Calculated properties

pre-reaction complex of the gas-phase protolysis Nb(CH3)3Cl2 + N2H4 → Nb(NH2NH)(CH3)2Cl2 + CH4, spin multiplicity 1; ωB97X-D3(BJ); H-C internuclear distance for the bond formed in going from reactants to products: 2.60 Å; MBO(H–C) for the bond formed during the reaction: 0.00